DFT results

* dehydrated surface of amorphous SiO₂ bearing strained, exposed Si centers and 1.4 free OH groups per square nanometer, reaction [C6H5N]H* + HfCl4 → [C6H5N]HfCl3* + HCl at a full inhibitor layer of aniline (bound by aniline → C6H6N* + H*; 1.4 per nm²), less one molecule per cell,, 1.45 nm² supercell, gas pressure 10 Pa: transition-state theory on ωB97M-V//r²SCAN+rVV10 (remark: not checked against measurements; an unconfirmed saddle; one patch of a glass that a learned potential made; the slab has a lower form; with estimated vibrations) decadic logarithm of the rate coefficient in s⁻¹ for reaction out of the adsorbed state at 250 °C -5.1